Simulation summary

Within hybrid DFT (HSE06), monoclinic Cr2TiS4 (#12) is found to have a computed energy band gap of 0.5 eV.
cubic CaLaAgGe (#216) was studied in DFT (r2SCAN), where its λ at the reflectance dip equals 650 nm and its dip reflectance equals 44 %.
Within DFT (r2SCAN), monoclinic Ta6Mo (#12) is found to have a mean atomic volume of 18 Å³ per atom.
Within r2SCAN+rVV10, monoclinic C10H8O6Pb (#15) is found to have an average Bader volume of Pb of 23.3 Å³, an average Bader volume of H of 4.9 Å³, an average Bader volume of C of 8.3 Å³ and an average Bader volume of O of 15.2 Å³.
Within DFT (r2SCAN), trigonal CsYCdCl6 (#149) is found to have a band gap Eg neglecting spin-orbit coupling (r2SCAN) of 4.88 eV.
Within r2SCAN+U, low-temperature tetragonal Pr2NiO4 is found to have an average electron effective mass of 0.65 m_e.
orthorhombic Sc2TaN3 (#62) was studied in hybrid DFT (HSE06), where its computed band gap including spin-orbit coupling equals 0.00 eV.
tetragonal Ba4Tc3O10 (#139) was studied in r2SCAN shifted to the HSE06 gap, where its direct absorption onset at α = 1 μm⁻¹ equals 3.13 eV, its computed absorption edge offset above Eg equals 0.40 eV, its direct absorption onset at α = 10 μm⁻¹ equals 3.23 eV, its direct optical absorption coefficient α at λ = 589 nm equals 0.00 per μm and its ideal solar cell efficiency η (thickness L = 0.5 μm, direct absorption) equals 3.0 %.
Within DFT (r2SCAN), Ca2AgGa3 (Cm) is found to have an interband part of Im ε(ω) at a photon energy of 0.5 eV of 24, an interband part of Im ε(ω) at a photon energy of 0.75 eV of 28, an interband part of Im ε(ω) at a photon energy of 1 eV of 28, an interband part of Im ε(ω) at a photon energy of 1.25 eV of 21, an interband part of Im ε(ω) at a photon energy of 1.5 eV of 25 and an interband part of Im ε(ω) at a photon energy of 2 eV of 23.
triclinic C28H32N2Si2 (#2) was studied in r2SCAN+rVV10 shifted to the HSE06 gap, where its refractive index for 589 nm light polarised at an angle of 51° to the b-axis equals 1.60, its real part of the refractive index at 589 nm with the electric field 37° off the a axis equals 1.79 and its refractive index for 589 nm light polarised at an angle of 39° to the b-axis equals 2.39.
tetragonal V2Re (#139) was studied in DFT (r2SCAN), where its average Bader volume of V equals 10.6 Å³ and its average Bader volume of Re equals 19.4 Å³.
Within DFT (r2SCAN), monoclinic Ba2Zn2P2O (#12) is found to have a modulus of rigidity of 36.5 GPa, an elastic modulus (E) of 91.4 GPa, a ν of 0.25, a ρ of 5.33 g/cm³, an incompressibility K of 60.4 GPa and a universal anisotropy factor AU of 0.40.